Calculated properties

Within r2SCAN meta-GGA, a (10-1) slab of monoclinic Ni2V2O7 (#14) is found to have a surface energy γ of 0.76 J m⁻². Within RPBE, a (010) slab of perovskite GdTiO3 is found to have a DFT (RPBE) adsorption energy for Cl* of -3.02 eV.